{"compound": "Cs2BiHgI6", "space_group": "Fm-3m", "method": "r²SCAN+rVV10", "formation energy [eV per atom]": -1.0}
{"compound": "ThSbTe", "space_group": "P4/nmm", "method": "r2SCAN", "net magnetic moment [μB per atom]": 0.0}
{"compound": "MnPt2Se6", "space_group": "C2/m", "method": "r2SCAN", "bulk modulus [GPa]": 27}
{"compound": "defect chalcopyrite cadmium aluminum selenide", "space_group": "I-4", "method": "HSE06", "least vertical distance from the electrons' band to the next, near its edge, in HSE06, up to 5 eV [eV]": 0.77}
{"compound": "ordered ZnTe0.75Se0.25", "space_group": "P-43m", "method": "r²SCAN+rVV10", "lattice thermal conductivity along a at 300 K by the Boltzmann equation in r2SCAN [W/(m K)]": 13.50, "lattice thermal conductivity along b at 300 K by the Boltzmann equation in r2SCAN [W/(m K)]": 13.50, "lattice thermal conductivity along c at 300 K by the Boltzmann equation in r2SCAN [W/(m K)]": 13.50, "free path beyond which half of the heat is carried at 300 K by the Boltzmann equation in r2SCAN [nm]": 215.6, "mean lattice thermal conductivity with one isotope of each element at 300 K by the Boltzmann equation in r2SCAN [W/(m K)]": 13.96, "share of the heat-carrying phonons' scattering that is by four-phonon collisions at 300 K by the Boltzmann equation in r2SCAN [%]": 17.0}
{"compound": "(001) Ti2ZnAl surface", "space_group": "P4/mmm", "method": "r2SCAN", "surface energy [J/m²]": 2.0}
{"compound": "(010) Er4GeTe3 surface", "space_group": "Cmmm", "method": "r2SCAN", "surface energy [J/m²]": 0.6}
{"compound": "2H-WTe2", "space_group": "P63/mmc", "method": "rev-vdW-DF2", "density [g/cm³]": 9.54, "energy above competing phases [meV/atom]": 25, "experiment": "WTe2 (Pmn21): density 9.4 g/cm³"}